| compound | case | functional | remark | thermochemical threshold energy at 0 K [eV] |
|---|---|---|---|---|
| dissociative electron ionisation of isolated Ru(OAc)3 (products: Ru(OAc)2, rearranged OAc⁺, 2 e⁻) | - | ωB97M-V//ωB97X-D3(BJ) | not checked against measurements | 10.98 |
| gas-phase dissociative electron attachment e⁻ + InH2(NHtBu) → InH(NHtBu)⁻ + H | - | ωB97M-V//ωB97X-D3(BJ) | not checked against measurements | 1.47 |
| dissociative electron attachment to gas-phase SiH2(C2H4) producing SiH2⁻ and C2H4 | - | PBE0-D3(BJ)//ωB97X-D3(BJ) | not checked against measurements | 0.92 |
| electron-impact dissociative attachment of HfCl(OH)3 gas forming Hf(OH)3 and Cl⁻ | - | B2GP-PLYP-D3(BJ)//ωB97X-D3(BJ) | not checked against measurements | 1.87 |
| gas-phase dissociative ionization e⁻ + SnCp → Sn⁺ + Cp + 2 e⁻ | - | ωB97M-V//ωB97X-D3(BJ) | not checked against measurements | 9.36 |
| the gas-phase dissociative ionization e⁻ + Si(OH)(OEt)2 → Si(OH)(OEt)⁺ + OEt + 2 e⁻ | - | B2GP-PLYP-D3(BJ)//ωB97X-D3(BJ) | not checked against measurements; a structure keeps a stray imaginary mode | 11.40 |
| gas-phase dissociative electron attachment e⁻ + Sb(OMe)3 → Sb(OMe)2 + OCH3⁻ | - | PBE0-D3(BJ)//ωB97X-D3(BJ) | not checked against measurements | 1.67 |
| gas-phase ion-pair formation e⁻ + SiF2(OiPr) → SiF2⁻ + OiPr⁺ (rearranged) + e⁻ | - | CCSD(T)//ωB97X-D3(BJ) | not checked against measurements | 8.38 |
| Mg(SH)⁺ + SH + 2e⁻ channel in electron ionization of gas-phase Mg(SH)2 | - | r2SCAN-D4//ωB97X-D3(BJ) | not checked against measurements | 10.82 |
| gas-phase dissociative ionization e⁻ + 4-MeOC6H4NH2 → C6H6N⁺ (SMILES Nc1cc[c]cc1) + OCH3 + 2 e⁻ | parent molecule: 4-methoxyaniline | PBE0-D3(BJ)//ωB97X-D3(BJ) | - | 11.65 |
| gas-phase ion-pair formation e⁻ + Ir(CO)(PMe3) → Ir(PMe3)⁻ + CO⁺ + e⁻ | - | ωB97M-V//ωB97X-D3(BJ) | not checked against measurements; includes a large, rough spin-orbit shift; a ground state's spin is unsure | 16.62 |
| GaCl2 + Br⁺ + 2e⁻ channel in the electron ionization of gas-phase GaCl2Br | - | B2GP-PLYP-D3(BJ)//ωB97X-D3(BJ) | not checked against measurements | 15.22 |
| gas-phase CO⁺ formation via e⁻ + Ni(CO)3(OH2) → Ni(CO)2(OH2) + CO⁺ + 2e⁻ | - | B2GP-PLYP-D3(BJ)//ωB97X-D3(BJ) | not checked against measurements | 15.39 |
| the gas-phase ion-pair formation e⁻ + PdO(OH) → PdO⁺ + OH⁻ + e⁻ | - | PBE0-D3(BJ)//ωB97X-D3(BJ) | not checked against measurements | 10.01 |
| gas-phase dissociative electron attachment e⁻ + AlH2(NHtBu) → AlH(NHtBu)⁻ + H | - | ωB97M-V//ωB97X-D3(BJ) | not checked against measurements | 2.61 |
| electron-attachment-induced fragmentation of vapor-phase RuCl2(OH) into RuCl(OH)⁻ and neutral Cl | - | B2GP-PLYP-D3(BJ)//ωB97X-D3(BJ) | not checked against measurements; a ground state's spin is unsure | 0.52 |